* wurtzite AlN [P63mc], Ca on Al's site next to Mg on Al's site, charge +1, spin 3/2, about Cs symmetry, nucleus: Al with 4 N at 1.85 to 1.95 Å, 4.08 Å from the atom with the most spin, mean of 2 alike: DD-PBE0 on HSE06 geometries (remark: a state with opposed spins is lower; the ground state is unsure; the isotropic part lacks core polarization) a_iso(²⁷Al) -7.17 MHz, axial part b of the aluminum-27 hyperfine interaction (A∥ = A_iso + 2b) 0.31 MHz
* threefold-coordinated Si atom with one dangling bond and three Si neighbours, near the interface between HfSiO4 and Si(001), 0.5 Å into the Si from interface 2, the lower (001) face of Si against HfSiO4, total charge 0, reaction: Si• + HCl → Si-Cl + H: LC-ωPBE + transition-state theory with a kT/h prefactor (remark: one path at one site in one model; a route with other bond changes is lower; the released atom ends up bonded, not free; not checked against measurements) lg(k_f/s⁻¹), ZPE-corrected, at 125 °C 1.2, lg(k_f/s⁻¹), ZPE-corrected, at 400 °C 6.2, log10 k_r (s⁻¹, ZPE-corrected, T = 125 °C) -18.1, log10 k_r (s⁻¹, ZPE-corrected, T = 400 °C) -5.2
* reactant complex of the gas-phase oxygen transfer MoCp(CO)(NO) + N2O → MoOCp(CO)(NO) + N2, S = 0: ωB97X-D3(BJ) Mo–N distance for the extra bond between the two reactants 2.12 Å, Mayer bond order (MBO) of the additional Mo–N bond linking the reactants 0.28, Hirshfeld partial charge summed over the first reactant's atoms -0.05 e
* cubic Y2O3 [Ia-3, no. 206], F_O–Al_Y complex, charge 0, C1 symmetry, local vibrational mode: the highest of 2, mainly a stretch of O-Al: r2SCAN (remark: may lie within the host's longitudinal optical band) normalized kinetic energy distribution (KED) weight in the mode for a neighboring O atom 1.82 Å away from the defect's Al 0.35, proportion of the vibrational mode's kinetic energy localised on the aluminum of the defect 0.18, modal KE fraction (nearby O, higher value of 2) 0.15, mode kinetic energy fraction on the smaller contributor of 2 nearby O atoms 0.03